Computed values

With HSE06, we obtain for RbVO2(SO4)·3H2O (P21, No. 4) an electronic permittivity of 2.52, a refractive index of 1.59, a birefringence of 0.064, a reflectance below the gap of 0.051 and an electronic polarisability of 15.7 Å³ per formula unit.
With r2SCAN and r2SCAN+rVV10, we obtain for Zn3In2Te6 (R3, No. 146) a highest polar longitudinal frequency of 206 cm-1.
Calculations on Ba2CrN3 (P-1, No. 2) with HSE06 yield an electronic permittivity of 6.00, a refractive index of 2.45, a birefringence of 0.357, a reflectance below the gap of 0.177 and an electronic polarisability of 16.1 Å³ per formula unit.
With r2SCAN+U, we obtain for HfVO4 (C2/m) (at 300 K) a lattice thermal conductivity (a) of 6.9 W/(m K), a lattice thermal conductivity (b) of 9.8 W/(m K) and a lattice thermal conductivity (c) of 6.0 W/(m K).
Calculations on Cu3NbSe2S2 (Cmm2, No. 35) with r²SCAN (remark: signs depend on the cell's orientation) yield a piezoelectric strain coefficient (d15) of 4.5 pC/N, a piezoelectric strain coefficient (d24) of -6.4 pC/N, a piezoelectric strain coefficient (d31) of 1.9 pC/N, a piezoelectric strain coefficient (d32) of -2.8 pC/N and a piezoelectric strain coefficient (d33) of 0.1 pC/N.
With r2SCAN and r2SCAN+rVV10, we obtain for Sr4BiPO (I4mm, No. 107) a refractive indices for light polarised (across c) of 2.708 and a refractive indices for light polarised (along c) of 2.614.
With r2SCAN+rVV10, we obtain for ZnBeTe2 (Pmn21, No. 31) (at a temperature of 300 K) a cubic forces at classical thermal displacements percent of harmonic of 20, a four phonon percent of heat carrying phonons scattering of 11 and a tunnelling percent of conductivity of 0.00.
With r²SCAN, we obtain for mullite-type Bi2Al4O9 a mean static permittivity of 12.6, a mean polar phonon of 66 meV and a mean phonon of 53 meV.